First-principles data

vdW-DF-cx predicts that Al8C3N4 in R-3m has an average DOS within approximately ±0.4 eV of the Fermi level of 0.092 states/eV per atom.
r²SCAN+SOC gives Nb12CuPb3 in Fm-3 an average DOS within approximately ±0.4 eV of the Fermi level of 1.206 states/eV per atom.
r2SCAN gives the hafnium zirconium niobium nitride HfZrNb₂N₄ in P1̄, #2 an average DOS within approximately ±0.4 eV of the Fermi level of 0.254 states/eV per atom.
HSE03 gives Hf on the Ti site (site 1 of 2) in titanium niobium molybdenum carbide Ti₆NbMoC₄ in R3m, #160 (1/12 substitution) an average DOS within approximately ±0.4 eV of the Fermi level of 0.554 states/eV per atom.
mTASK predicts that the Mg-Ti-Sn compound MgTi₂Sn in P4/mmm, #123 has an average DOS within approximately ±0.4 eV of the Fermi level of 0.727 states/eV per atom.
optPBE-vdW gives Al on the Zn site (site 1 of 3) in Mg-La-Pt-Zn compound MgLa₂Pt₃Zn₄ in C222, #21 (1/12 substitution) an average DOS within approximately ±0.4 eV of the Fermi level of 0.557 states/eV per atom.
r2SCAN gives the magnesium antimonide Mg₁₅Sb in P6̄m2, #187 an average DOS within approximately ±0.4 eV of the Fermi level of 0.374 states/eV per atom.
LAK gives a neutral Mg-on-Ru antisite in Mg-Ta-Ru compound MgTaRu₂ in Fm3̄m, #225 (supercell of 32 atoms) an average DOS within approximately ±0.4 eV of the Fermi level of 0.556 states/eV per atom.